Computed values

1. Zr2TeI2 in P63/mmc, scheme: MBD-FI, parts: layers: the tool for HSE06 with many-body dispersion exfoliation energy E_exf at the HSE06 level with no vdW term -1.8 meV Å⁻²
2. orthorhombic BiCu₂SbS₄ in #31, scheme: MBD-FI, parts: layers: HSE06 without dispersion (on r2SCAN+D4's structures) exfoliation energy E_exf at the HSE06 level with no vdW term 31.8 meV Å⁻²
3. Fe9Si13O29(OH)9N in P1, scheme: MBD-FI, parts: layers: HSE06 without dispersion (on r2SCAN+U+rVV10's structures) exfoliation energy E_exf at the HSE06 level with no vdW term -0.2 meV Å⁻²
4. monoclinic Ti₂Nb₄N₃Cl₅F in #8, scheme: MBD-FI, parts: layers: HSE06 without dispersion (on r2SCAN+D4's structures) exfoliation energy E_exf at the HSE06 level with no vdW term -2.0 meV Å⁻²